{"compound": "Ti3Co4Pt", "space_group": "R-3m", "method": "AM05", "volume [Å³ per atom]": 12}
{"compound": "Ag2 Nb1 O4 Tl1", "space_group": "I-42m", "method": "SCAN", "remark": "doubtful: it relaxed to a cell whose proportions differ from the given one's by over 8%", "volume [Å³ per atom]": 17}